Calculated properties

WI adsorbate on W(110)
functional: rev-vdW-DF2
remark: a pose with a barely broken bond is lower; some starts fell apart, so it may be short-lived
net Bader charge on the adsorbate: -0.21 e
work function change on adsorption (one adsorbate per 1.14 nm²): 0.34 eV
highest harmonic wavenumber of the adsorbate: 228 cm-1

In(EtCp) adsorbed on hydroxylated α-Al2O3(0001), with 15.3 bridging OH per nm², intact molecule, surface coverage 0.73 nm^-2
functional: r2SCAN+rVV10
net Bader charge on the adsorbate: 0.03 e
vacuum level shift on adsorption: 0.37 eV

H2O2 adsorbate on a clean amorphous InGaZnO4 substrate, intact molecule, surface coverage 0.86 nm^-2
functional: r2SCAN+rVV10
remark: one small patch, and a learned potential made the glass; at best metastable, as a reacted form is lower in r2SCAN+rVV10
net Bader charge on the adsorbate: -0.04 e
vacuum level shift on adsorption: -0.16 eV

dried amorphous SiO2 with strained, exposed Si sites, 1.4 free OH/nm² and adsorbed MoOCl4, intact molecule, surface coverage 0.69 nm^-2
functional: r2SCAN+rVV10
remark: one small patch, and a learned potential made the glass; the surface is metastable, as it has a lower form; at best metastable, as a reacted form is lower in r2SCAN+rVV10
net Bader charge on the adsorbate: -0.04 e
vacuum level shift on adsorption: -0.31 eV

SiH3SiH2 on the silicon-terminated IrSi(011) surface, Miller index referred to axes b < a < c
functional: rev-vdW-DF2
remark: an adsorbate has partly split
net Bader charge on the adsorbate: 0.72 e
work function change on adsorption (one adsorbate per 1.57 nm²): -0.20 eV
highest harmonic wavenumber of the adsorbate: 2161 cm-1

Ti(N(CH3)2)2(C2H4)Cl adsorbed on Al-terminated Al3Ti(110)
functional: rev-vdW-DF2
net Bader charge on the adsorbate: -1.66 e
work function change on adsorption (one adsorbate per 1.87 nm²): -0.26 eV
highest harmonic wavenumber of the adsorbate: 3087 cm-1

atomic N adsorbed on Si-terminated CoSi2(111) precovered with 16.1 Si per nm², slab area 1.12 × 10⁻¹⁴ cm² per cell
functional: rev-vdW-DF2
remark: the surface itself rearranges
net Bader charge on the adsorbate: -2.30 e
work function change on adsorption: -0.03 eV
highest harmonic wavenumber of the adsorbate: 527 cm-1

adsorbed cyclo-C(CHCH2)CHCHCHCH on the (111) surface of rhodium
functional: rev-vdW-DF2
net Bader charge on the adsorbate: -0.20 e
work function change on adsorption (one adsorbate per 1.01 nm²): -1.10 eV
highest harmonic wavenumber of the adsorbate: 3099 cm-1

BCl2 adsorbed on Cu(111)
functional: rev-vdW-DF2
net Bader charge on the adsorbate: -0.25 e
work function change on adsorption (one adsorbate per 0.9 nm²): 0.08 eV
highest harmonic wavenumber of the adsorbate: 695 cm-1

hydroxylated monoclinic HfO2(-111) (2.3 terminal OH and 2.3 bridging OH per nm²) with adsorbed AlCl3, intact molecule, surface coverage 0.76 nm^-2
functional: r2SCAN+rVV10
net Bader charge on the adsorbate: 0.14 e
vacuum level shift on adsorption: 1.10 eV

CH2CH adsorbate on Mo(111)
functional: rev-vdW-DF2
net Bader charge on the adsorbate: -0.87 e
work function change on adsorption (one adsorbate per 1.2 nm²): -0.08 eV
highest harmonic wavenumber of the adsorbate: 2941 cm-1

adsorbed RuO2 on Al-terminated RuAl(100) carrying 20.5 pre-adsorbed O per nm², slab area 1.07 × 10⁻¹⁴ cm² per cell
functional: rev-vdW-DF2
remark: the surface itself rearranges; the layer rearranges into a higher form than its reference, and a lower one may exist; an adsorbed state may be short-lived; the layer has a lower arrangement that the search missed; may include a further rebuilding of the surface
net Bader charge on the adsorbate: -1.78 e
work function change on adsorption: -0.32 eV
highest harmonic wavenumber of the adsorbate: 981 cm-1